First-principles data

Stillinger-Weber (force field) gives CdHgS2 (P3m1, No. 156) (4:4 superlattice) a V/N of 25.0 Å3/atom.
PBE+D3(BJ) predicts that SnSTe (P3m1, No. 156) has a density of states within about 0.4 eV of the Fermi energy of 0.417 states/eV per atom.
GGA-PBE gives Fe2CoNi (P4/mmm, No. 123) a V/N of 11.3 Å3/atom.
PBE+D3(BJ) predicts that NbWS2Te2 (R3m, No. 160) (2:2 superlattice) has a mass per unit volume of 7.896 g/cm^3, a mean nearest-neighbor separation of 2.547 angstrom, a lattice constant a of 3.395 angstrom, a lattice parameter c of 75.35 angstrom, an average distance between W and its 6 nearest neighbours of 2.583 angstrom and an average distance between Nb and its 6 nearest neighbours of 2.617 angstrom.
r2SCAN meta-GGA gives NbMo3 (R-3m, No. 166) an enthalpy of formation of -0.08 eV atom⁻¹.
GGA-PBE gives FeNiSeTe (P3m1, No. 156) (1:1 superlattice) a density of states within about 0.4 eV of the Fermi energy of 1.113 states/eV per atom, a spin polarization near the Fermi level of -42.29 % and a max. atomic spin moment m_s of 2.358 Bohr magnetons.
PBE+D3(BJ) predicts that ZrSeTe (C2/m) has a V/N of 26.6 Å3/atom.
r2SCAN meta-GGA predicts that TiGeSi (F222, No. 22) has a density of states within about 0.4 eV of the Fermi energy of 0.333 states/eV per atom.
DFT-LDA gives Sc2InN3 (Immm) (remark: doubtful: it includes the strain energy of another functional's geometry) an enthalpy of formation of -1.55 eV atom⁻¹.
GGA-PBE predicts that Ni2BC (Pbcm, No. 57) (2:2 superlattice) has a calculated E_gap of 0.00 eV.
GGA-PBE gives PdRh (P4/mmm, No. 123) (1:1 superlattice) a bulk resistivity × MFP, c direction of 3.930 10⁻¹⁶ Ω m².
r2SCAN meta-GGA predicts that PbSnSSe (P4/mmm, No. 123) has a lattice constant a of 4.256 angstrom, a lattice parameter c of 5.989 angstrom, a mass per unit volume of 6.689 g/cm^3, a mean nearest-neighbor separation of 2.994 angstrom and an average distance between S and its 6 nearest neighbours of 3.004 angstrom.